First-principles data

With PET-OMat-S+D3(BJ) (machine-learned potential), we obtain for Na₂Sb₄O₁₁ (R-3c) (+1% biaxial strain in the (10-10) plane) an E_strain of 1.679 meV/atom and an average in-plane stress (σxx + σyy)/2 (tensile > 0) of 2.217 GPa.

With r2SCAN+D3(BJ), we obtain for HfPtS₂Se₂ (P3m1) (+2% uniaxial strain along [1-100], other dimensions held) (remark: doubtful: the result may have an error that comes from the set-up or the analysis) a me* of 0.56 m₀.